| Formula | Symmetry | System | Theory | Remark | Result |
|---|---|---|---|---|---|
| amorphous GeS2 | - | reaction Ge-S + H2 → Ge-H + H-S of one molecule with one Ge-S bond, at one 2.25 Å bond picked for a low transition state, with the attacked Ge bonded to 4 S, and the leaving S to 2 Ge at an angle of 104° to the bond | PBE0-D3(BJ) on r2SCAN+rVV10 geometries | barely checked against measurements; a learned potential made the glass; other bonds change too; probably about 0.2 eV too low, to judge by coupled cluster on molecules; the highest of 2 saddles; the molecule is no longer intact at the start; a higher saddle may lie on the way | energy barrier relative to the most stable pre-reaction complex at the bond 0.75 eV |
| the aqueous cleavage of the Ta-O bond of TaO(OH)2-OTaO(OH)2 (a cluster model of Ta2O5) by HF2⁻ | - | 6 further explicit waters, etchant at 1 mol/L, a path on which the metal first binds the new group | ωB97M-V/SMD//B3LYP-D4 | this method missed its lab check; includes the metal's uptake of water; the metal may hold too few waters; forms with a further bridge, which can be much lower, were left out | relative Gibbs energy of IM3 (bond unbroken, new non-aqua ligand on the metal center, separated reactants = 0, 25 °C) -135.1 kJ mol⁻¹; product-complex free energy at 25 °C, referenced to the free reactants -138.4 kJ mol⁻¹ |
| S diffusion along the Σ9 (114)[1-10] symmetric tilt grain boundary in bcc Mo | - | - | DFT-r2SCAN | this method missed its lab check | migration energy of the S–vacancy pair on Mo sites along [1-10] 1.06 eV; migration energy of the S–vacancy pair on Mo sites along [22-1] 1.86 eV; S interstitial/interstitialcy migration energy, [1-10] direction 1.32 eV |
| CH3CH2OH* → CH2CH2OH* + H* on Rh(111) precovered with 3.0 PF3/nm² | - | 1.01 nm² cell | RPBE//rev-vdW-DF2 | the reactant is unbound in this method, so this means little | activation energy from the adsorbed reactant 0.91 eV |
| monoclinic (P21/c) HfO2 with Y on 3.12% of the cation sites and F on 1.56% of the anion sites | - | stress-free, one quasi-random Hf31YO63F cell | DFT-PBEsol | - | ⟨ε^S⟩, static relative permittivity 18.0; smallest principal static relative permittivity, strain-clamped 14.9; intermediate principal component of the static permittivity tensor (clamped) 18.7; highest principal component of the static clamped-strain permittivity 20.5 |
| monoclinic ZrO2 | P21/c, no. 14 | substitutional Sc on the Zr site adjacent to substitutional Ti on the Zr site, charge 0, spin 1/2, about C1 symmetry, nucleus: Zr with 7 O at 2.06 to 2.26 Å, 2.26 Å from the atom with the most spin | DFT-HSE06 | a lower, rearranged state exists; the isotropic part is numerically unsure by about 3 MHz; the isotropic part lacks core polarization | ⁹¹Zr Fermi contact term A_iso 9.51 MHz |
| β-Si3N4(0001) with respective NH2 and NH surface densities of 6.0 and 6.0 nm⁻² | - | reaction N-H* + B(OiPr)3 → N-B(OiPr)2* + iPrOH (first ligand exchange), 1.50 nm² cell | HSE06-D3(BJ)//r2SCAN+rVV10 with a ωB97M-V cluster correction | not checked against measurements | reactant adsorption energy (negative if bound) -0.81 eV; reaction energy from separated reactants to separated products -0.10 eV; pre-desorption reaction energy E_rxn (vs. separated reactants) -0.55 eV; energy of desorption of the volatile reaction product 0.46 eV |
| W(110) (clean surface) | - | surface W atom (bonded to 10 W, and to O and C of the adsorbate; 0.1 Å above the adsorbate-free surface's top heavy atom; one of 3 alike) beside the adsorbed product of the step Ni(CO)4 → Ni(CO)3* + CO*, coverage 0.88 per nm² | r2SCAN+rVV10 | the product may have lower forms | W-W bond length (min) 2.72 Å; longest W–W bond length 3.18 Å; r(W_surf–O_ads) 2.23 Å; r(W_surf–C_ads) 2.30 Å |
| Cu diffusion along the Al(111)/Ti-terminated TiN(111) coincidence interface | - | matched at 13:12 surface cells, rotated by 16.1°, TiN strained by -1.7% and -1.7% | DFT-r2SCAN | this method missed its lab check; an idealized interface | migration energy of the Cu–vacancy pair on Al sites along [-101] 0.59 eV; migration energy of the Cu–vacancy pair on Al sites along [1-21] 0.59 eV; Cu interstitial/interstitialcy migration energy, [-101] direction 0.78 eV; Cu interstitial/interstitialcy migration energy, [1-21] direction 0.78 eV |
| hydrogen-terminated silicon (100)-(2×1) with one hydrogen atom at each end of every dimer | - | band of the rock of CH3 bonded to C (mixed with the rock of CH2 bonded to two C; rock of CH2 bonded to C and Si; one mode per cell) at the reacting site after the step Si-H* + Si(nPr)(OMe)3 → Si-Si(nPr)(OMe)2* + MeOH, 1.2 nm² cell | rev-vdW-DF2 | not checked against measurements; the product may have lower forms | IR intensity per cell with the field normal to the surface 18 km/mol |
| aqueous reaction Si(CH3)3(OSi(OH)3) + H3PO4 → Si(OH)(CH3)3 + Si(OH)3(OP(O)(OH)2) | - | undissociated molecules at 1 mol/L in pure water, no explicit solvent | DLPNO-CCSD(T)/CBS//B3LYP-D4 plus ωB97M-V/SMD solvation | checked against only a few measurements | reaction free energy at 25 °C 12.6 kJ mol⁻¹ |
| α-cristobalite SiO2(101) with 4.9 single silanols per nm² | - | band of the O-H stretch of OH bonded to Hf (the higher in wavenumber of 2 such; one mode per cell) at the reacting site after the step Hf-O-H* + SiH(NMe2)3 → Hf-O-SiH(NMe2)2* + HNMe2 (earlier: HfCl4 binds at O-H and loses Cl as HCl, then H2O replaces the grafted group's Cl with OH, releasing HCl (three times)), 1.6 nm² cell | rev-vdW-DF2 | such values missed their lab check in r2SCAN+rVV10; the product may have lower forms | harmonic frequency ω 3767 cm^-1 |